With DFT-r2SCAN, we obtain for LiZnI5 (No. 8) a net magnetic moment of 0.0 μB/atom.
Calculations on CdHSI (No. 31) with DFT-r2SCAN yield a hydrostatic piezoelectric coefficient of 75.1 pC/N, a least principal strain coefficient in a field along the polar axis of -28.0 pC/N, a largest piezoelectric shear coefficient of 103.3 pC/N and a largest coupling of a shear thickness vibration of 26.2 %.
Calculations on CsSbB6O12 (R3) with DFT-r2SCAN yield an electronic permittivity of 2.43.
With DFT-r2SCAN, we obtain for Ba3Bi4I2 (I4/mmm) a width of the hyperbolic range of photon energy of 1.93 eV, a chroma C* of 20, a lightness L* of 79, a redness a* of 2, a yellowness b* of 20 and a least plasma energy over polarisations of 0.30 eV.